DFT results

CaAu₂SiGe [#42] by DFT (LDA) (remark: doubtful: it includes the strain energy of another functional's geometry) => excess enthalpy over a mechanical mixture of I4/mmm CaAu₂Ge₂ and I4/mmm CaAu₂Si₂ -3.443 meV per atom